First-principles data

With HISS, we obtain for one N atom replacing one O atom in a-InGaZnO4 at a reduced density of 4.75 g/cm³ (at the oxygen site whose three bonds to indium measured 2.11, 2.14 and 2.26 Å before defect formation) (remark: a learned potential made the glass; not checked against measurements, and a related check on crystals missed; a single hole may be bound too weakly; one site in one model) a correlation energy U of 0.91 eV.

With RPBE ΔSCF on r2SCAN+rVV10 geometries, we obtain for a Ti atom (bonded to 4 Cl, and to 2 O of the surface) of intact adsorbed TiCl4 on O-covered Mo(110) (0.50 ML, threefold sites, 2×1) (surface coverage 0.89 nm⁻²) (remark: its lab check passed, but had no case like this; partly dissociated, with a bond stretched by over 18%; its calibration, in a metal, may not carry over; at best metastable, as a reacted form is lower; less sure for a transition metal in a compound) a Ti 2p3/2 core-electron binding energy (CEBE) from EF on a scale anchored to one measured line of 455.68 eV.

With HSE06, we obtain for F on O's site next to a vacancy of O in α-quartz SiO2 (P3221) (charge 0, spin 1/2, about C1 symmetry, nucleus: O with 2 Si at 1.62 to 1.65 Å, 1.65 Å from the atom with the most spin, the lower in isotropic coupling's size of 2 such) a PAW-sphere p spin population of the atom of 0.045 electrons.

Calculations on the adsorbed product of the step O-H* + O-TiCl3* → (O)2TiCl2* + HCl (earlier: TiCl4 binds at O-H and loses Cl as HCl) on hydroxylated α-Al2O3(0001) surface with 15.3 bridging OH groups per nm² (surface coverage 0.73 nm⁻²) with r2SCAN on r2SCAN+rVV10 geometries (remark: the product may have lower forms) yield a ΔE_vac relative to the adsorbate-free surface of 1.42 eV.